Computed values

Q: What does GGA-PBEsol give for CoVO(PO₄) [C2/c]?
A: The maximum on-site magnetic moment is 2.24 μ_B, the magnetic polarization J is 0.14 T, the absolute spin polarisation at the Fermi level is 100 % and the energy gain of the FM state over the most stable alternative spin configuration is -80 meV per magnetic atom.

Task: estimate the r2SCAN+rVV10 result for K₄CuO₂Br₂ [Ibam].
Answer: maximum on-site magnetic moment 0.59 μ_B, magnetic polarization J 0.00 T and energy gain of the FM state over the most stable alternative spin configuration -8 meV per magnetic atom

Q: What does r2SCAN+U give for CoPt₃O₄ [C2/c]?
A: The maximum on-site magnetic moment is 2.54 μ_B, the magnetic polarization J is 0.00 T, the absolute spin polarisation at the Fermi level is 0.0 % and the energy gain of the FM state over the most stable alternative spin configuration is -20 meV per magnetic atom.

Task: estimate the GGA-PBE result for CeRh₃B [Pm-3m].
Answer: maximum on-site magnetic moment 0.17 μ_B, magnetic polarization J 0.02 T, absolute spin polarisation at the Fermi level 78 % and energy gain of the FM state over the most stable alternative spin configuration 1 meV per magnetic atom

Q: What does r²SCAN give for CsTi₂Se₂ [I4/mmm]?
A: The maximum on-site magnetic moment is 0.92 μ_B, the magnetic polarization J is 0.00 T, the absolute spin polarisation at the Fermi level is 0.0 % and the energy gain of the FM state over the most stable alternative spin configuration is -20 meV per magnetic atom.

Task: estimate the r²SCAN result for CmPdAl [P-62m].
Answer: maximum on-site magnetic moment 6.88 μ_B, magnetic polarization J 0.00 T, absolute spin polarisation at the Fermi level 0.0 % and energy gain of the FM state over the most stable alternative spin configuration -23 meV per magnetic atom

Q: What does HSE06 give for KMoF4 [C2/c]?
A: The maximum on-site magnetic moment is 1.67 μ_B, the magnetic polarization J is 0.00 T and the energy gain of the FM state over the most stable alternative spin configuration is -18 meV per magnetic atom.

Task: estimate the r2SCAN+rVV10 result for K₂MnTe₂ [Ibam].
Answer: maximum on-site magnetic moment 4.28 μ_B, magnetic polarization J 0.00 T and energy gain of the FM state over the most stable alternative spin configuration -132 meV per magnetic atom